* tetragonal YScZr (I4mm): optB88-vdW density of states within about 0.2 eV of the Fermi energy 1.519 states/eV per atom, Fermi-surface average of v_F 2.371 10⁵ m/s